Calculated properties

[r²SCAN+rVV10 shifted to the HSE06 gap] Sb2Te5 (space group C2/m): n_∞ = 4.16, electronic dielectric constant = 17.3, index of refraction n for 589 nm light = 4.76, static electronic birefringence = 1.052, optical birefringence at 589 nm = 0.227, threshold energy for direct absorption of 1 per micrometer = 0.76 eV
[r²SCAN+rVV10 shifted to the HSE06 gap] indium(II) telluride (space group R-3m, #166): n_∞ = 2.99, electronic dielectric constant = 8.94, index of refraction n for 589 nm light = 3.51, static electronic birefringence = 0.169, optical birefringence at 589 nm = 0.203, threshold energy for direct absorption of 1 per micrometer = 1.19 eV
[r²SCAN+U shifted to the HSE06 gap] Sr2ErMoO6 (space group P21/c): n_∞ = 2.19, electronic dielectric constant = 4.80, index of refraction n for 589 nm light = 1.69, static electronic birefringence = 0.038, optical birefringence at 589 nm = 0.539, threshold energy for direct absorption of 1 per micrometer = 1.78 eV
[r²SCAN shifted to the HSE06 gap + spin-orbit coupling] AcNpO4(OH)2 (space group P-1): n_∞ = 1.94, electronic dielectric constant = 3.78, index of refraction n for 589 nm light = 2.00, static electronic birefringence = 0.242, optical birefringence at 589 nm = 0.265, V_d = 20
[r²SCAN+U+rVV10 shifted to the HSE06 gap] KCoIrCl6 (potassium cobalt iridium chloride) (space group C2, #5): n_∞ = 1.84, electronic dielectric constant = 3.39, index of refraction n for 589 nm light = 1.88, static electronic birefringence = 0.054, optical birefringence at 589 nm = 0.067, V_d = 27
[r²SCAN+rVV10 shifted to the HSE06 gap] TlIBr2 (space group R-3m): n_∞ = 2.10, electronic dielectric constant = 4.41, index of refraction n for 589 nm light = 2.29, static electronic birefringence = 0.768, optical birefringence at 589 nm = 0.997, threshold energy for direct absorption of 1 per micrometer = 2.64 eV
[r²SCAN+rVV10 shifted to the HSE06 gap] LiGa3I4 (lithium gallium iodide) (space group I4/mmm, #139): n_∞ = 2.73, electronic dielectric constant = 7.47, index of refraction n for 589 nm light = 3.19, static electronic birefringence = 0.068, optical birefringence at 589 nm = 0.111, threshold energy for direct absorption of 1 per micrometer = 1.87 eV
[r²SCAN+rVV10 shifted to the HSE06 gap] BaAu2SiS4 (space group I222): n_∞ = 2.48, electronic dielectric constant = 6.17, index of refraction n for 589 nm light = 2.67, static electronic birefringence = 0.112, optical birefringence at 589 nm = 0.057, threshold energy for direct absorption of 1 per micrometer = 2.79 eV
[r²SCAN+rVV10 shifted to the HSE06 gap] UTlOBr4 (space group C2/m, #12): n_∞ = 2.08, electronic dielectric constant = 4.31, index of refraction n for 589 nm light = 2.16, static electronic birefringence = 0.145, optical birefringence at 589 nm = 0.186, V_d = 16
[r²SCAN+rVV10 shifted to the HSE06 gap] Ba2SrNpS6 (barium strontium neptunium sulfide) (space group P21/c, #14): n_∞ = 2.53, electronic dielectric constant = 6.39, index of refraction n for 589 nm light = 3.11, static electronic birefringence = 0.030, optical birefringence at 589 nm = 0.427, threshold energy for direct absorption of 1 per micrometer = 1.85 eV
[r²SCAN shifted to the HSE06 gap] Li7CrN4 (lithium chromium nitride) (space group P42/nmc, #137): n_∞ = 2.20, electronic dielectric constant = 4.84, index of refraction n for 589 nm light = 2.31, static electronic birefringence = 0.005, optical birefringence at 589 nm = 0.033, threshold energy for direct absorption of 1 per micrometer = 2.70 eV
[r²SCAN+rVV10 shifted to the HSE06 gap] InSbSe (space group Cm, #8): n_∞ = 2.90, electronic dielectric constant = 8.39, index of refraction n for 589 nm light = 3.43, static electronic birefringence = 0.186, optical birefringence at 589 nm = 0.415, threshold energy for direct absorption of 1 per micrometer = 1.95 eV
[r²SCAN shifted to the HSE06 gap] yttrium(III) hydroxide (space group R-3, #148): n_∞ = 1.63, electronic dielectric constant = 2.65, index of refraction n for 589 nm light = 1.64, static electronic birefringence = 0.003, optical birefringence at 589 nm = 0.003, V_d = 62
[r²SCAN shifted to the HSE06 gap] Fr3Sr2F7 (francium strontium fluoride) (space group I4/mmm, #139): n_∞ = 1.52, electronic dielectric constant = 2.32, index of refraction n for 589 nm light = 1.53, static electronic birefringence = 0.002, optical birefringence at 589 nm = 0.002, V_d = 80
[r²SCAN shifted to the HSE06 gap] Zr-Pd-Pt-Sn compound Zr2PdPtSn2 (space group Pm, #6): n_∞ = 4.07, electronic dielectric constant = 16.5, index of refraction n for 589 nm light = 5.85, static electronic birefringence = 0.002, optical birefringence at 589 nm = 0.154, threshold energy for direct absorption of 1 per micrometer = 1.63 eV
[r²SCAN+rVV10 shifted to the HSE06 gap] OsRb2OCl5 (space group I4mm, #107): n_∞ = 1.86, electronic dielectric constant = 3.47, index of refraction n for 589 nm light = 1.94, static electronic birefringence = 0.099, optical birefringence at 589 nm = 0.113, threshold energy for direct absorption of 1 per micrometer = 2.82 eV
[r²SCAN+rVV10 shifted to the HSE06 gap] Rb2CaCe2S6 (rubidium calcium cerium sulfide) (space group C2/m, #12): n_∞ = 2.20, electronic dielectric constant = 4.83, index of refraction n for 589 nm light = 2.40, static electronic birefringence = 0.216, optical birefringence at 589 nm = 0.343, threshold energy for direct absorption of 1 per micrometer = 2.68 eV
[r²SCAN+rVV10 shifted to the HSE06 gap] Cs3GeCl7 (space group P4/mbm, #127): n_∞ = 1.73, electronic dielectric constant = 2.98, index of refraction n for 589 nm light = 1.76, static electronic birefringence = 0.001, optical birefringence at 589 nm = 0.002, V_d = 34
[r²SCAN shifted to the HSE06 gap] GeNb2O6 (space group Cc, #9): n_∞ = 2.37, electronic dielectric constant = 5.62, index of refraction n for 589 nm light = 2.52, static electronic birefringence = 0.138, optical birefringence at 589 nm = 0.215, threshold energy for direct absorption of 1 per micrometer = 2.75 eV
[r²SCAN+rVV10 shifted to the HSE06 gap] tetrachloro(2,2'-bipyridine)platinum(IV) (space group P-1, #2): n_∞ = 1.89, electronic dielectric constant = 3.58, index of refraction n for 589 nm light = 1.95, static electronic birefringence = 0.315, optical birefringence at 589 nm = 0.355, V_d = 20
[r²SCAN shifted to the HSE06 gap] Na4Si2S5 (space group P-1): n_∞ = 2.06, electronic dielectric constant = 4.25, index of refraction n for 589 nm light = 2.14, static electronic birefringence = 0.116, optical birefringence at 589 nm = 0.132, V_d = 20
[r²SCAN shifted to the HSE06 gap] double perovskite GdSr2SbO6: n_∞ = 1.89, electronic dielectric constant = 3.58, index of refraction n for 589 nm light = 1.92, static electronic birefringence = 0.011, optical birefringence at 589 nm = 0.011, V_d = 45
[r²SCAN shifted to the HSE06 gap] Na2KPOS3 (space group Cm, #8): n_∞ = 1.85, electronic dielectric constant = 3.42, index of refraction n for 589 nm light = 1.89, static electronic birefringence = 0.114, optical birefringence at 589 nm = 0.131, V_d = 28
[r²SCAN+rVV10 shifted to the HSE06 gap] CsTmZnTe3 (cesium thulium zinc telluride) (space group Cmcm, #63): n_∞ = 2.52, electronic dielectric constant = 6.37, index of refraction n for 589 nm light = 2.78, static electronic birefringence = 0.170, optical birefringence at 589 nm = 0.288, threshold energy for direct absorption of 1 per micrometer = 2.41 eV
[r²SCAN shifted to the HSE06 gap + spin-orbit coupling] Na6U2Mo4O21 (sodium uranium molybdenum oxide) (space group P-1, #2): n_∞ = 1.93, electronic dielectric constant = 3.72, index of refraction n for 589 nm light = 1.98, static electronic birefringence = 0.052, optical birefringence at 589 nm = 0.068, V_d = 26
[r²SCAN shifted to the HSE06 gap] HgZn3S4 (mercury zinc sulfide) (space group P-43m, #215): n_∞ = 2.41, electronic dielectric constant = 5.79, index of refraction n for 589 nm light = 2.58, threshold energy for direct absorption of 1 per micrometer = 2.41 eV, calculated onset–gap separation (E_onset − E_gap) = 0.02 eV, threshold energy for direct absorption of 10 per micrometer = 3.57 eV
[r²SCAN+rVV10 shifted to the HSE06 gap] pyrargyrite silver orthothioantimonite: n_∞ = 2.87, electronic dielectric constant = 8.22, index of refraction n for 589 nm light = 3.27, static electronic birefringence = 0.116, optical birefringence at 589 nm = 0.213, threshold energy for direct absorption of 1 per micrometer = 2.40 eV [experiment: refractive index 3.1 (pyrargyrite, at 589 nm), size of the birefringence 0.203 (pyrargyrite, at 589 nm)]
[r²SCAN shifted to the HSE06 gap + spin-orbit coupling] KFrAt2 (space group R-3m, #166): n_∞ = 1.85, electronic dielectric constant = 3.42, index of refraction n for 589 nm light = 1.93, static electronic birefringence = 0.014, optical birefringence at 589 nm = 0.019, V_d = 12
[r²SCAN+U shifted to the HSE06 gap] MnInVF6 (manganese indium vanadium fluoride) (space group C2, #5): n_∞ = 1.61, electronic dielectric constant = 2.58, index of refraction n for 589 nm light = 1.64, static electronic birefringence = 0.039, optical birefringence at 589 nm = 0.050, V_d = 23
[r²SCAN+rVV10 shifted to the HSE06 gap] C13H9BF2N2S (space group Cc, #9): n_∞ = 2.02, electronic dielectric constant = 4.07, index of refraction n for 589 nm light = 2.49, static electronic birefringence = 0.599, optical birefringence at 589 nm = 1.174, threshold energy for direct absorption of 1 per micrometer = 2.31 eV
[r²SCAN shifted to the HSE06 gap] FrAg3F6 (space group P1): n_∞ = 2.23, electronic dielectric constant = 4.95, index of refraction n for 589 nm light = 2.91, static electronic birefringence = 0.775, optical birefringence at 589 nm = 1.676, threshold energy for direct absorption of 1 per micrometer = 2.24 eV
[r²SCAN+rVV10 shifted to the HSE06 gap] niobium disulphide (space group Cmcm, #63): n_∞ = 4.67, electronic dielectric constant = 21.8, index of refraction n for 589 nm light = 2.80, static electronic birefringence = 1.709, optical birefringence at 589 nm = 1.184, threshold energy for direct absorption of 1 per micrometer = 0.65 eV